Simulation summary

At the LC-ωPBE + transition-state theory with a kT/h prefactor level, a dangling bond on an N atom bonded to two Si, near the Si2N2O–Si(001) interface (0.9 Å into the amorphous Si2N2O from interface 1, total charge 0, reaction: N• + H2 → N-H + H) (remark: one path at one site in one model; the dangling bond's spin starts on another atom; the released atom ends up bonded, not free; an end point may not be fully relaxed; more than one step, with one saddle converged; not checked against measurements) shows a log10 k_f (k_f in s⁻¹, ZPE-corrected) at 125 °C of 0.1 and a log10 k_f (k_f in s⁻¹, ZPE-corrected) at 400 °C of 5.5.
According to PBE0-D3(BJ)//ωB97X-D3(BJ), the gas-phase ligand exchange Ni(EtCp)2 + AlH3 → NiH(EtCp) + AlH2(EtCp) (remark: not checked against measurements) has an enthalpy of the transition state at 298 K relative to the separated reactants for step 1 of 2 on the triplet pathway of -17.8 kJ mol⁻¹.
According to ωB97M-V/SMD//B3LYP-D4, aqueous-phase Si–F bond scission in Si(OH)3-F by water (aided by H3PO4) (extra explicit waters: 3, etchant: 1 M, mechanism: associative) (remark: this method missed its lab check) has a ΔG‡(25 °C, largest rise from reactants or any earlier minimum) of 76.3 kJ mol⁻¹, a log10(k_Eyring/s⁻¹) per bond at 25 °C with 1 mol/L etchant of -0.6 and an Eyring log(k_2/M⁻¹ s⁻¹) per bond at 25 °C and infinite dilution of -0.6.
At the a collision-limit estimate on PBE0-D3(BJ) level, the gas-phase reaction AlBr3(CO) → AlBr3 + CO (remark: not checked against measurements) shows an upper-limit estimate of log10(k_∞ / s⁻¹) at T = 200 °C of 11.4, an upper-limit estimate of log10(k_∞ / s⁻¹) at T = 300 °C of 12.4 and an upper-limit estimate of log10(k_∞ / s⁻¹) at T = 400 °C of 13.1.
At the ωB97M-V without VV10//ωB97X-D3(BJ) level, gaseous VI2 (name: vanadium diiodide) (remark: not checked against measurements) shows an isotropic static electronic polarizability of 15.8 Å³.
According to r2SCAN with HSE06 band edges, S on Ge's site in zinc-blende GeSi in F-43m (in the growth that favours it most, with chemical potentials relative to the elements of -1.14 eV for S and 0 eV for Ge) (remark: not checked against measurements) has a formation energy (charge +2, Fermi level at VBM) of 1.89 eV, a formation energy (charge +1, Fermi level at VBM) of 2.21 eV, a formation energy (charge 0, Fermi level at VBM) of 2.95 eV and an energy of defect formation with the Fermi level at the gap centre of 2.76 eV.
According to RPBE//rev-vdW-DF2, H elimination from adsorbed cyclo[CH2CH2CH2CHCH] to adsorbed cyclo[CH2CH2CHCHCH] plus adsorbed H on the Al-terminated RuAl(100) surface has an energy barrier for the surface reaction from the adsorbed initial state of 0.96 eV and a transition-state energy relative to the gas-phase reactant of 0.75 eV.
At the r²SCAN level, an O atom (bonded to 2 Ga and 2 Zn; 2.82 Å from the defect) at an O vacancy (charge +2; the missing O was bonded to 1 In and 2 Ga; nearest metals In at 2.0 Å, Ga at 2.6 Å, Ga at 2.7 Å, Zn at 3.1 Å and Zn at 3.3 Å) in a-InGaZnO (In:Ga:Zn = 2:1:1) (remark: such values missed their lab check; a learned potential made the glass; the sign means little, as η is near 1) shows a ¹⁷O quadrupolar coupling constant C_Q of 3.15 MHz and an asymmetry η_Q of the quadrupole coupling tensor of 0.93.
According to GGA-PBEsol, a P(O) center in rhombohedral IGZO in R3m (ordered structural model, O site with 3 Ga and 1 Zn nearest neighbors, q = +1, P displaced from the site after relaxation) (remark: its small supercell probably lowers the symmetry) has an interatomic distance between P and the closest of the oxygen atoms neighboring it or its unrelaxed position of 1.67 Å, a P–O stretching force constant for the nearest O among the neighbors of P and of its initial site of 18.1 eV/Å², an interatomic distance between P and the closest of the gallium atoms neighboring it or its unrelaxed position of 2.15 Å, a P–Ga stretching force constant for the nearest Ga among the neighbors of P and of its initial site of 16.2 eV/Å², a P–Ga distance for the 2nd to 3rd nearest Ga atoms among the neighbors of P and of its initial site of 2.27 Å and a longitudinal force constant between P and each of the 2nd to 3rd nearest Ga atoms neighboring it or its starting site of 9.8 eV/Å².
At the GGA-PBEsol level, the band of the Ge-H stretch of GeH bonded to three Si (one mode per cell) at the reacting site before the step BH3(g) + H* → BH2* + H2(g) (at a surface Ge atom next to Si) on Si(001)-2x1 with a chemisorbed H layer (computational cell 2.4 nm² in area) shows a mean length of the bonds involved in the stretch of 1.546 Å.
According to r²SCAN, the midpoint of the slip by 1/6[11-2] on (111) in a random fcc Ag0.917In0.083 alloy (without segregation) (remark: not checked against measurements) has a generalized stacking-fault energy γ_GSF of 90.2 mJ/m².
According to r2SCAN on r2SCAN+rVV10 geometries, a B atom (in BH2; bonded to 2 H, and to 4 W of the surface) of reacted B2H6 (split into BH3 (on W), BH2 (on W) and H (on W)) on clean W(110) surface (adsorbate coverage of 0.88 per nm²) (remark: other products may be lower) has a B Bader charge (ground state) of 0.46 e, a Bader atomic charge q(B) in the core-hole final state, hole charge counted of -0.85 e and a Bader electrons gained by the adsorbate upon core-hole creation (overestimates the charge transfer) of 1.17.